Simulation summary

The reaction C3H9OSi* + H* → C3H10OSi at a full inhibitor layer of (dimethylamino)trimethylsilane (bound by SiMe3(NMe2) + H* → SiC3H9* + C2H7N; 2.8 per nm²) on non-crystalline SiO2 with 4.1 surface OH groups per square nanometer (1.45 nm² periodic slab model) was studied in transition-state theory on optB88-vdW//r2SCAN+rVV10 (remark: r2SCAN+rVV10 missed its lab check on layers' densities and losses; one patch of a glass that a learned potential made; the slab has a lower form; with estimated vibrations), where its Arrhenius activation energy of desorption of the gaseous product (250 °C) equals 0.73 eV and its log10 of the rate constant of desorption of the gaseous product in s⁻¹ (250 °C) equals 10.3.

Within transition-state theory on r2SCAN+rVV10, the reaction [C2H3O2]* + Hf(MeCp)2Me2 → Me* + [C2H3O2]Hf(MeCp)2Me (Hf(MeCp)2Me2 = dimethylbis(methylcyclopentadienyl)hafnium) at a full inhibitor layer of acetic acid (bound by AcOH + NH2* → C2H3O2* + NH3; 4.3 per nm²) on a-Si3N4 slab terminated by NH2 (4.3 nm⁻²) and NH (4.3 nm⁻²) (cell footprint 1.16 nm², gas pressure set to 10 Pa) (remark: not checked against measurements; its edge-sharing tetrahedra may be unusually reactive; one patch of a glass that a learned potential made; the slab has a lower form; with estimated vibrations) is found to have a Arrhenius activation energy of desorption of the gaseous product (250 °C) of 0.87 eV, a log10 of the prefactor of desorption of the gaseous product in s⁻¹ (250 °C) of 20.0 and a log10 of the rate constant of desorption of the gaseous product in s⁻¹ (250 °C) of 11.6.

Within transition-state theory on optB88-vdW//r2SCAN+rVV10, the reaction OH* + iPrOH → OiPr* + H2O (iPrOH = isopropanol) on non-crystalline HfO2 with 6.7 surface OH groups per square nanometer (cell footprint 1.19 nm², gas pressure set to 10 Pa) (remark: not checked against measurements; one patch of a glass that a learned potential made) is found to have a Arrhenius activation energy of desorption of the gaseous product (250 °C) of 0.85 eV and a log10 of the rate constant of desorption of the gaseous product in s⁻¹ (250 °C) of 7.9.

Within transition-state theory on rev-vdW-DF2//r2SCAN+rVV10, the reaction O-H* + BCl3 → O-BCl2* + HCl on non-crystalline Al2O3 with 7.2 surface OH groups per square nanometer (cell footprint 1.11 nm², gas pressure set to 10 Pa) (remark: not checked against measurements; one patch of a glass that a learned potential made; other bonds change too; the slab has a lower form; with estimated vibrations) is found to have a Arrhenius activation energy of desorption of the gaseous product (250 °C) of 0.36 eV and a log10 of the rate constant of desorption of the gaseous product in s⁻¹ (250 °C) of 11.9.